Task: estimate the MACE-MPA-0 (machine-learned potential) result for WCuAl2 (I4/mmm).
Answer: elastic stiffness coefficient c11 192.8 GPa, elastic stiffness coefficient c12 198.4 GPa, elastic stiffness coefficient c13 111.2 GPa, elastic stiffness coefficient c33 300.8 GPa and elastic stiffness coefficient c44 68.24 GPa

Q: What does HSE06 give for orthorhombic TaAlIr3 (Cmcm)?
A: The heat of formation is -0.73 eV per atom.

Q: What does PET-OMat-S (machine-learned potential) give for ZnCd3Sb8 (P1)?
A: The aggregate shear-wave velocity VS is 1.673 km s⁻¹ and the Debye temperature derived from elastic moduli is 168.2 K.

Q: What does SCAN+rVV10 give for TiTaWAl (F-43m) (remark: doubtful: the average over energy may be far from the value at the Fermi level itself, and can even change the other way)?
A: The electronic density of states near the Fermi level (within about 0.2 eV) is 0.363 states/eV per atom.

Task: estimate the r²SCAN result for trigonal BaSm2O3 (P-3m1) (keeping the BaLa2O3 lattice).
Answer: magnetic moment 1.92 Bohr magnetons per atom

Q: What does r²SCAN give for orthorhombic ZrTi3N2 (Imma)?
A: The ρ_calc is 5.486 g/cm^3, the avg. NN distance rNN is 2.105 Å, the a-axis lattice constant is 6.194 Å, the lattice parameter b is 6.999 Å, the lattice constant c is 7.341 Å and the avg. NN distance at the Zr site (3 neighbors) is 2.202 Å.

Q: What does HSE06 give for tetragonal VPd2Au (P4/mmm) (uniaxial ε_[100] = +1.5%, ε⊥ = 0)?
A: The electronic density of states near the Fermi level (within about 0.2 eV) is 0.691 states/eV per atom, the ⟨vF⟩ is 4.612 10⁵ m/s, the strain energy is 2.169 meV/atom and the stress along the uniaxial loading direction (positive for tension) is 3.414 GPa.

Q: What does PET-OMat-S (machine-learned potential) give for tetragonal GdZn2Al2 (I4/mmm)?
A: The bulk elastic modulus is 76 GPa.

Q: What does r2SCAN+rVV10 give for orthorhombic CoCu3Al2 (Cmmm)?
A: The cell volume per atom is 11.9 A^3/atom.

Task: estimate the r2SCAN+D3(BJ) result for trigonal Hf2SnS4Se2 (P-3m1).
Answer: electron effective mass m* 0.50 m_0

Task: estimate the MVS result for trigonal RhNiCu (P3m1).
Answer: magnetic moment 0.48 Bohr magnetons per atom

Q: What does r²SCAN give for triclinic Cd2Hg4Se3S3 (P1)?
A: The frequency of the lowest Γ-point optical mode (negative values denote imaginary frequencies) is 20.57 1/cm.